{"compound": "SiO2(101) (α-cristobalite, single SiOH: 4.9 nm⁻²)", "system": "C atom (in C4H13N2Zr; bonded to 3 H and N; C-N 1.45 Å; one of 3 alike) of the adsorbed product of the step O-Zr(NMe2)3* → O-ZrH(NMe2)2* + MeN=CH2 (earlier: Zr(NMe2)4 binds at O-H and loses NMe2 as HNMe2), areal coverage of 0.61 per square nanometer", "method": "PBEsol ΔSCF on r2SCAN+rVV10 geometries", "remark": "not checked against measurements; the product may have lower forms", "change in C 1s binding energy from that of C bonded to 3 H and N in tetrakis(dimethylamino)zirconium vapour [eV]": -0.08}